Computed values

AlIrCoFe (space group No. 99)
functional: DFT-r2SCAN
theoretical density: 11.08 g/cm^3
energy above the convex hull of competing phases: 44 meV/atom
cohesive energy of the solid: 5.61 eV per atom
electronic density of states at the Fermi level N(E$_F$): 0.23 per eV per atom

kermesite (antimony oxysulfide)
functional: r²SCAN+rVV10
theoretical density: 4.83 g/cm^3
energy above the convex hull of competing phases: -5 meV/atom
cohesive energy of the solid: 3.62 eV per atom
experiment: density 4.68 g/cm³ (kermesite)